Calculated properties

Task: estimate the r2SCAN+rVV10 result for the band of the umbrella of CH3 bonded to C (2 modes per cell) at the reacting site after the step O-H* + O-Hf(NEtMe)3* → (O)2Hf(NEtMe)2* + HNEtMe (earlier: Hf(NEtMe)4 binds at O-H and loses NEtMe as HNEtMe) on a-SiO2 with 4.1 surface OH sites per nm² (cell area 1.5 nm²) (remark: not checked against measurements; one small patch, and a learned potential made the glass; the product may have lower forms).
Answer: out-of-plane IR intensity per cell 4.5 km/mol

Q: What does DFT (PBEsol) give for the band of the rock of CH3 bonded to C (mixed with the rock of CH3 bonded to N; C-C stretch of CH3 bonded to C; the highest in wavenumber of 3 such; 4 modes per cell) at the reacting site after the step O-H* + Hf(NEtMe)4 → O-Hf(NEtMe)3* + HNEtMe on Si(100)-(2×1) with 0.5 ML OH and 0.5 ML H (one of each on every dimer, OH all on one side of the row) (cell area 1.2 nm²) (remark: not checked against measurements; the product may have lower forms)?
A: The out-of-plane IR intensity per cell is 1.4 km/mol.

Task: estimate the DFT (PBEsol) result for the band of the antisymmetric N-H stretch of weakly hydrogen-bonded NH2 bonded to Si (mixed with the symmetric N-H stretch of hydrogen-bonded NH2 bonded to Si; one mode per cell) on amorphous Si3N4 surface terminated with 4.3 NH2 and 4.3 NH groups per nm² (cell area 1.2 nm²) (remark: not checked against measurements; one small patch, and a learned potential made the glass; rough, from few k-points).
Answer: infrared intensity per cell, sum of the two in-plane polarizations 57 km/mol

Q: What does DFT (PBEsol) give for the band of the torsion of OH bonded to Ge (one mode per cell) at the reacting site after the step O-H* + Hf(NMe2)4 → O-Hf(NMe2)3* + HNMe2 on Ge(100)-(2×1), with one OH and one H on each dimer, and every OH on the same side of the row (1.3 nm² cell) (remark: not checked against measurements; the product may have lower forms)?
A: The out-of-plane IR intensity per cell is 0.1 km/mol.